DFT results

ωB97X-D3(BJ) run on gaseous Bi(OH)3⁻, doublet, anion of: trihydroxobismuth finished: shortest Bi–O bond length (central atom to ligand) = 2.096 Å, center-to-ligand d_max(Bi–O) = 2.316 Å, θ_min(O–Bi–O) = 78 degrees, ∠(O–Bi–O)_max = 159 degrees
PBEsol (partly with r2SCAN force constants) + T-matrix and Boltzmann transport run on bixbyite In2O3 (Ia-3, #206), Cu atom occupying an In lattice site (Cu_In), S6 site of the In sublattice, net charge +2, 1x10^20 defects per cm^3, ignoring scattering by free electrons and holes (remark: the same calculation in r2SCAN missed its lab check on dopants that give free carriers; sensitive to a small gap between the defect's levels) finished: average phonon-defect scattering rate at 0.5 THz due to the mass difference only = 0.0034 ns⁻¹, average phonon-defect scattering rate at 1 THz due to the mass difference only = 0.052 ns⁻¹, average phonon-defect scattering rate at 1.5 THz due to the mass difference only = 0.27 ns⁻¹, average phonon-defect scattering rate at 2 THz due to the mass difference only = 0.94 ns⁻¹, average phonon-defect scattering rate at 3 THz due to the mass difference only = 9.4 ns⁻¹, average phonon-defect scattering rate at 4 THz due to the mass difference only = 20 ns⁻¹
rev-vdW-DF2 run on dissociation of adsorbed HCO into adsorbed CO and H on the Ni/Si-terminated NiSi(111) surface (remark: not checked against measurements) finished: reaction energy relative to isolated adsorbed species, without coadsorbate interactions = 0.51 eV
ωB97M-V//ωB97X-D3(BJ) run on gas-phase dissociative ionization e⁻ + GeMeCl3 → GeCl3⁺ + CH3 + 2 e⁻ (remark: not checked against measurements) finished: thermochemical threshold at 0 K = 11.83 eV